Simulation summary

Calculations on H substituting for O (next to 2 Zr) in Ruddlesden-Popper Ba2ZrO4 (1 in 20) with HSE06 yield a ΔE_sub of 5.94 eV.
With r²SCAN+rVV10, we obtain for Ti substituting for Zr (8-fold site) in Zr5MnSb3 (P63/mcm) (1 in 20) a ΔE_sub of 0.46 eV.
Calculations on Mo substituting for W (site 4 of 4) in tetragonal NbW7 (No. 123) (1 in 28) with rev-vdW-DF2 (remark: doubtful: it includes the strain energy of another functional's geometry) yield a ΔE_sub of -0.02 eV.
With r²SCAN+SOC, we obtain for C substituting for P in trigonal YCo2P2 (No. 164) (1 in 12) (remark: doubtful: it includes the strain energy of another functional's geometry) a ΔE_sub of 2.54 eV.
With PET-MAD-S 1.6 (machine-learned potential), we obtain for Al substituting for Zn (next to 1 Ge and 4 Zn) in orthorhombic Sr2Zn5Ge3 (No. 35) (1 in 15) a ΔE_sub of 0.09 eV.
Calculations on In substituting for P (site 2 of 5) in monoclinic beryllium diphosphide (No. 15) (1 in 32) with SevenNet-l3i5 (machine-learned potential) yield a ΔE_sub of 1.39 eV.
With WC, we obtain for Ti substituting for Pt in a sheet of platinum ditelluride (1 in 12) (remark: doubtful: it includes the strain energy of another functional's geometry) a ΔE_sub of -0.95 eV.
Calculations on Al substituting for Si in orthorhombic HfGeSiN4 (No. 24) (1 in 4) with PBEsol yield a ΔE_sub of 1.74 eV.
With PET-OMat-S (machine-learned potential), we obtain for Ge substituting for Sn (site 2 of 2) in monoclinic MgSn4Se5 (No. 12) (1 in 12) a ΔE_sub of 0.50 eV.
With r2SCAN, we obtain for Pb substituting for Al (site 3 of 4) in monoclinic Ga2Al4P5As (No. 8) (1 in 12) a ΔE_sub of 2.77 eV.
With HSE06, we obtain for Pt substituting for Fe in tetragonal CaMnFeSi2 (No. 119) (1 in 5) (remark: doubtful: it includes the strain energy of another functional's geometry) a ΔE_sub of -2.70 eV.
Calculations on Nb substituting for vanadium in hexagonal VWRh6 (No. 187) (1 in 6) with r2SCAN yield a ΔE_sub of -0.55 eV.
Calculations on Ni substituting for Ru in CrRuIr6 (P4/mmm) (1 in 4) with PBEsol (remark: doubtful) yield a ΔE_sub of -0.09 eV.
With PBEsol, we obtain for Sr substituting for Ba in hexagonal BaMgAu (No. 187) (1 in 8) a ΔE_sub of -0.08 eV.
With PBEsol, we obtain for Zn substituting for Ga (4-fold site) in tetragonal ordered CaIr2Ga1.5Al0.5 (No. 115) (1 in 12) a ΔE_sub of 0.75 eV.
Calculations on Sr substituting for Ba (site 3 of 3) in orthorhombic Ba5Pd2Sn (No. 69) (1 in 20) with PET-OMat-S (machine-learned potential) yield a ΔE_sub of -0.06 eV.